PBEsol predicts that BeZn2SSe2 (Imm2) has an ε(0) of 9.3. PBEsol predicts that CsRbWO4 (I-4) has an ε(0) of 4.3.